BaCoO2 (P3121), temperature: 300
functional: Boltzmann equation in PET-OMat, on a structure that the potential relaxed and DFT didn't
average lattice thermal conductivity at room temperature from the Boltzmann transport equation with a machine-learned potential: 1.92 W m-1 K-1
κL along the highest-κL direction (BTE, MLIP, 300 K): 2.22 W m-1 K-1
lowest principal lattice thermal conductivity (LTC) at room temperature from a phonon BTE calculation with a machine learning potential (MLP): 1.76 W m-1 K-1
anisotropy factor κ_lat(max)/κ_lat(min) at room temperature from the BTE with MLIP force constants: 1.26
average lattice thermal conductivity without isotope scattering at room temperature from the Boltzmann transport equation with a machine-learned interatomic potential: 1.93 W m-1 K-1
phonon ⟨Γ/ω⟩ at room temperature (MLIP, BTE): 4.00 %

Lu6WO12 (R-3), temperature: 300
functional: Boltzmann equation in PET-MAD, on a structure that the potential relaxed and DFT didn't
average lattice thermal conductivity at room temperature from the Boltzmann transport equation with a machine-learned potential: 3.94 W m-1 K-1
κL along the highest-κL direction (BTE, MLIP, 300 K): 5.08 W m-1 K-1
lowest principal lattice thermal conductivity (LTC) at room temperature from a phonon BTE calculation with a machine learning potential (MLP): 3.38 W m-1 K-1
anisotropy factor κ_lat(max)/κ_lat(min) at room temperature from the BTE with MLIP force constants: 1.50
average lattice thermal conductivity without isotope scattering at room temperature from the Boltzmann transport equation with a machine-learned interatomic potential: 3.94 W m-1 K-1
phonon ⟨Γ/ω⟩ at room temperature (MLIP, BTE): 2.40 %

InGa6N7 (R3m), temperature: 300
functional: Boltzmann equation in PET-MAD, on a structure that the potential relaxed and DFT didn't
average lattice thermal conductivity at room temperature from the Boltzmann transport equation with a machine-learned potential: 88.07 W m-1 K-1
κL along the highest-κL direction (BTE, MLIP, 300 K): 105.25 W m-1 K-1
lowest principal lattice thermal conductivity (LTC) at room temperature from a phonon BTE calculation with a machine learning potential (MLP): 53.70 W m-1 K-1
anisotropy factor κ_lat(max)/κ_lat(min) at room temperature from the BTE with MLIP force constants: 1.96
average lattice thermal conductivity without isotope scattering at room temperature from the Boltzmann transport equation with a machine-learned interatomic potential: 104.32 W m-1 K-1
phonon ⟨Γ/ω⟩ at room temperature (MLIP, BTE): 0.22 %

LiCu2VSe4 (P-42m), temperature: 300
functional: Boltzmann equation in PET-MAD, on a structure that the potential relaxed and DFT didn't
average lattice thermal conductivity at room temperature from the Boltzmann transport equation with a machine-learned potential: 5.61 W m-1 K-1
κL along the highest-κL direction (BTE, MLIP, 300 K): 7.26 W m-1 K-1
lowest principal lattice thermal conductivity (LTC) at room temperature from a phonon BTE calculation with a machine learning potential (MLP): 2.29 W m-1 K-1
anisotropy factor κ_lat(max)/κ_lat(min) at room temperature from the BTE with MLIP force constants: 3.17
average lattice thermal conductivity without isotope scattering at room temperature from the Boltzmann transport equation with a machine-learned interatomic potential: 5.71 W m-1 K-1
phonon ⟨Γ/ω⟩ at room temperature (MLIP, BTE): 2.19 %

Mg2TiO4 (Fd-3m), temperature: 300
functional: Boltzmann equation in PET-MAD, on a structure that the potential relaxed and DFT didn't
average lattice thermal conductivity at room temperature from the Boltzmann transport equation with a machine-learned potential: 27.78 W m-1 K-1
κL along the highest-κL direction (BTE, MLIP, 300 K): 27.78 W m-1 K-1
lowest principal lattice thermal conductivity (LTC) at room temperature from a phonon BTE calculation with a machine learning potential (MLP): 27.78 W m-1 K-1
anisotropy factor κ_lat(max)/κ_lat(min) at room temperature from the BTE with MLIP force constants: 1.00
average lattice thermal conductivity without isotope scattering at room temperature from the Boltzmann transport equation with a machine-learned interatomic potential: 28.48 W m-1 K-1
phonon ⟨Γ/ω⟩ at room temperature (MLIP, BTE): 0.94 %

ordered Zr0.5Ti0.5SiO4 (I-4m2), temperature: 300
functional: Boltzmann equation in PET-MAD, on a structure that the potential relaxed and DFT didn't
average lattice thermal conductivity at room temperature from the Boltzmann transport equation with a machine-learned potential: 11.33 W m-1 K-1
κL along the highest-κL direction (BTE, MLIP, 300 K): 12.14 W m-1 K-1
lowest principal lattice thermal conductivity (LTC) at room temperature from a phonon BTE calculation with a machine learning potential (MLP): 10.93 W m-1 K-1
anisotropy factor κ_lat(max)/κ_lat(min) at room temperature from the BTE with MLIP force constants: 1.11
average lattice thermal conductivity without isotope scattering at room temperature from the Boltzmann transport equation with a machine-learned interatomic potential: 11.44 W m-1 K-1
phonon ⟨Γ/ω⟩ at room temperature (MLIP, BTE): 1.36 %

TiGe7O16 (Cmmm), temperature: 300
functional: Boltzmann equation in PET-MAD, on a structure that the potential relaxed and DFT didn't
average lattice thermal conductivity at room temperature from the Boltzmann transport equation with a machine-learned potential: 27.28 W m-1 K-1
κL along the highest-κL direction (BTE, MLIP, 300 K): 31.88 W m-1 K-1
lowest principal lattice thermal conductivity (LTC) at room temperature from a phonon BTE calculation with a machine learning potential (MLP): 24.56 W m-1 K-1
anisotropy factor κ_lat(max)/κ_lat(min) at room temperature from the BTE with MLIP force constants: 1.30
average lattice thermal conductivity without isotope scattering at room temperature from the Boltzmann transport equation with a machine-learned interatomic potential: 28.20 W m-1 K-1
phonon ⟨Γ/ω⟩ at room temperature (MLIP, BTE): 1.10 %

Be2GeS4 (P-42m), temperature: 300, grain: 20
functional: Boltzmann equation in PET-MAD, on a structure that the potential relaxed and DFT didn't
average lattice thermal conductivity at room temperature from the Boltzmann transport equation with a machine-learned potential: 30.45 W m-1 K-1
κL along the highest-κL direction (BTE, MLIP, 300 K): 34.55 W m-1 K-1
lowest principal lattice thermal conductivity (LTC) at room temperature from a phonon BTE calculation with a machine learning potential (MLP): 28.40 W m-1 K-1
anisotropy factor κ_lat(max)/κ_lat(min) at room temperature from the BTE with MLIP force constants: 1.22
average lattice thermal conductivity without isotope scattering at room temperature from the Boltzmann transport equation with a machine-learned interatomic potential: 33.58 W m-1 K-1
phonon ⟨Γ/ω⟩ at room temperature (MLIP, BTE): 0.50 %

LuCu2ScO4 (R-3m), temperature: 300
functional: Boltzmann equation in PET-MAD, on a structure that the potential relaxed and DFT didn't
average lattice thermal conductivity at room temperature from the Boltzmann transport equation with a machine-learned potential: 13.20 W m-1 K-1
κL along the highest-κL direction (BTE, MLIP, 300 K): 13.35 W m-1 K-1
lowest principal lattice thermal conductivity (LTC) at room temperature from a phonon BTE calculation with a machine learning potential (MLP): 12.88 W m-1 K-1
anisotropy factor κ_lat(max)/κ_lat(min) at room temperature from the BTE with MLIP force constants: 1.04
average lattice thermal conductivity without isotope scattering at room temperature from the Boltzmann transport equation with a machine-learned interatomic potential: 13.40 W m-1 K-1
phonon ⟨Γ/ω⟩ at room temperature (MLIP, BTE): 1.55 %

Si3P4 (C2/m), temperature: 300
functional: Boltzmann equation in PET-MAD, on a structure that the potential relaxed and DFT didn't
average lattice thermal conductivity at room temperature from the Boltzmann transport equation with a machine-learned potential: 29.68 W m-1 K-1
κL along the highest-κL direction (BTE, MLIP, 300 K): 59.01 W m-1 K-1
lowest principal lattice thermal conductivity (LTC) at room temperature from a phonon BTE calculation with a machine learning potential (MLP): 8.94 W m-1 K-1
anisotropy factor κ_lat(max)/κ_lat(min) at room temperature from the BTE with MLIP force constants: 6.60
average lattice thermal conductivity without isotope scattering at room temperature from the Boltzmann transport equation with a machine-learned interatomic potential: 30.02 W m-1 K-1
phonon ⟨Γ/ω⟩ at room temperature (MLIP, BTE): 0.43 %

Be4TeO7 (F-43m), temperature: 300
functional: Boltzmann equation in PET-MAD, on a structure that the potential relaxed and DFT didn't
average lattice thermal conductivity at room temperature from the Boltzmann transport equation with a machine-learned potential: 67.04 W m-1 K-1
κL along the highest-κL direction (BTE, MLIP, 300 K): 67.04 W m-1 K-1
lowest principal lattice thermal conductivity (LTC) at room temperature from a phonon BTE calculation with a machine learning potential (MLP): 67.04 W m-1 K-1
anisotropy factor κ_lat(max)/κ_lat(min) at room temperature from the BTE with MLIP force constants: 1.00
average lattice thermal conductivity without isotope scattering at room temperature from the Boltzmann transport equation with a machine-learned interatomic potential: 71.00 W m-1 K-1
phonon ⟨Γ/ω⟩ at room temperature (MLIP, BTE): 0.34 %

KScS2 (R-3m), temperature: 300
functional: Boltzmann equation in PET-MAD, on a structure that the potential relaxed and DFT didn't
average lattice thermal conductivity at room temperature from the Boltzmann transport equation with a machine-learned potential: 5.95 W m-1 K-1
κL along the highest-κL direction (BTE, MLIP, 300 K): 6.97 W m-1 K-1
lowest principal lattice thermal conductivity (LTC) at room temperature from a phonon BTE calculation with a machine learning potential (MLP): 3.91 W m-1 K-1
anisotropy factor κ_lat(max)/κ_lat(min) at room temperature from the BTE with MLIP force constants: 1.78
average lattice thermal conductivity without isotope scattering at room temperature from the Boltzmann transport equation with a machine-learned interatomic potential: 6.01 W m-1 K-1
phonon ⟨Γ/ω⟩ at room temperature (MLIP, BTE): 1.46 %